First-principles data

With DFT-r2SCAN, we obtain for the (001) surface of Cu2ZnSiSeS3 in Cm a surface energy per unit area of 0.47 J/m2.
With PBEsol+DMFT at 600 K with a fixed double counting, paramagnetic, we obtain for LaFeSiH in No. 129 (double counting: fixed, bands: pbesol, kelvin: 600) a band gap of the paramagnetic state from DMFT of 0.0 eV, a mass enhancement m*/m from DFT+DMFT of 1.30, a γ per formula unit (DMFT) of 6.3 mJ/(mol K²), a largest long-lived local moment along one axis in paramagnetic DMFT of 0.30 μ_B and a maximum DMFT instantaneous local moment √⟨m_z²⟩ of 1.72 μ_B. When LaFeSiH (ZrCuSiAs type, P4/nmm) is measured, the band gap is 0 eV (a metal, no gap).
With DFT-r2SCAN, we obtain for Be3Al2C3 in R3m a K0 of 195 GPa.
Calculations on the (010) surface of LiSiBO4 in Pc with DFT-r2SCAN yield a surface energy per unit area of 1.15 J/m2.
Calculations on Ba₂Ru₂ZnSb₄ in No. 10 with DFT-r2SCAN yield a theoretical band gap Eg of 0.00 eV.
Calculations on a (101̄1) slab of Zr₃O in No. 166 with DFT-r2SCAN yield a surface energy per unit area of 1.74 J/m2.
Calculations on Mn3InAl5 in P4/nmm with DFT-r2SCAN yield a formation energy ΔEcp relative to the most competing phases of 44 meV/atom, a cohesive energy of 3.55 eV atom⁻¹ and a N(EF) of 0.37 per eV per atom.
Calculations on Mo₂O₃ in No. 127 with DFT-r2SCAN yield a mass per unit volume of 5.95 g/cm³, a cohesive energy of 5.72 eV atom⁻¹ and a N(EF) of 0.159 per eV per atom.
With r²SCAN+rVV10, we obtain for ThZr₂Se₃S₃ in No. 12 a mass per unit volume of 5.46 g/cm³ and a cohesive energy of 5.72 eV atom⁻¹.
Calculations on Cu₃Sn₄ in No. 147 with the learned potential PET-MAD, at its own relaxed structure and not DFT's yield a volume after relaxation with a machine learning potential of 24.48 Å³ per atom, a MLIP formation energy (MLIP-relaxed structures) of 0.088 eV atom⁻¹ and an energy relative to competing phases from a machine-learning potential at its own optimized geometries of 88 meV/atom.
With DFT-r2SCAN, we obtain for FrAu in No. 221 a mass per unit volume of 8.52 g/cm³ and a formation energy ΔEcp relative to the most competing phases of 8 meV/atom.
With DFT-r2SCAN, we obtain for Pb₄Zr₃TiO₁₂ in No. 107 a theoretical band gap Eg of 2.71 eV.